| compound | space group | functional | heat of formation [eV per atom] |
|---|---|---|---|
| Be4HfO6 | I-42m | r2SCAN meta-GGA | -3.00 |
| GeSi16Se15S16 | P1 | vdW-DF3-opt2 | -0.48 |
| CaY14HfON15 | Imm2 | r²SCAN+rVV10 | -2.11 |
| Fe2NiPt | I4/mmm | r2SCAN meta-GGA | -0.24 |
| Ac3O4 | P-3m1 | DFT (PBEsol) | -3.18 |
| Ba31CaTi7SiN32 | P1 | r²SCANh | -1.01 |
| NaBa2TcO6 | Fm-3m | vdW-DF-cx | -2.29 |
| HfTaCN | P6_3mc | r2SCAN meta-GGA | -1.30 |
| ordered Na0.5Li0.5F | P4/mmm | r2SCAN meta-GGA | -2.98 |
| In(SeO4)(OH) | P2_1/c | HSE06+D3 | -1.08 |
| BiAl(AsO3)(BO3) | P1 | r2SCAN meta-GGA | -2.10 |
| K4Cu2Te2S | C2/c | r²SCANh | -0.93 |
| PbCoMnF6 | P312 | HSE06 hybrid DFT | -2.60 |
| YPd4Cu | I4/mmm | r2SCAN meta-GGA | -0.63 |
| Ga23Si2As12P11 | P3m1 | HSE06 hybrid DFT | -0.42 |
| Ce3Ga5O12 | Ia-3d | r2SCAN meta-GGA | -2.73 |
| Zr36CoAu17C18 | Amm2 | r2SCAN meta-GGA | -0.73 |
| Ag2V2O7 | C2/c | r²SCAN+U | -1.54 |
| CaIrSi | P4/nmm | r2SCAN meta-GGA | -0.88 |
| NbRuSi2 | Pbam | r2SCAN meta-GGA | -0.65 |
| Hf3Be5Tl | R-3m | r²SCAN+rVV10 | -0.13 |
| Cd2Al2Te5 | C2 | r²SCAN+rVV10 | -0.53 |
| PbHgS2 | Fd-3m | r²SCAN+rVV10 | -0.37 |
| PtTi2O6 | P4_2/mnm | r2SCAN meta-GGA | -2.40 |